DFT results

Formula	Case	Theory	Remark	Result
BCl3 adsorbed on bare TaC(100)	coverage 0.78 per nm², intact	r²SCAN+rVV10	-	energy cost of deforming the surface to its adsorbed geometry 0.48 eV; ΔE_def of the adsorbate 2.95 eV; adsorbate-surface interaction energy relative to the deformed fragments -5.67 eV; nonlocal dispersion contribution to the adsorption energy -0.50 eV; change in zero-point energy upon adsorption 0.00 eV; largest harmonic wavenumber of the adsorbed species 905 cm-1
Ti(OiPr)4 adsorbed on fluorinated monoclinic ZrO2(-111), with 18.0 F per nm²	coverage 0.56 per nm², intact	r²SCAN+rVV10	the surface is metastable, as it has a lower form; a bond of the surface opens	energy cost of deforming the surface to its adsorbed geometry 1.66 eV; ΔE_def of the adsorbate 1.37 eV; adsorbate-surface interaction energy relative to the deformed fragments -5.42 eV; nonlocal dispersion contribution to the adsorption energy -0.98 eV